Calculated properties

formula & space group & case & theory & work function Φ [eV] \\
\hline
AgCu & C2/m & (001) face, 17.2 Å thick film & r²SCAN & 4.30 \\
AgCuIn4 & I422 & (100) face, 13.5 Å thick film & PBEsol & 4.10 \\
Co2HfSi2 & I4/mmm & (100) surface, 7.4 Å film & PBE & 4.57 \\
NiCuAl & P3m1 & (11-20) face, 5.3 Å thick film & PBE & 4.31 \\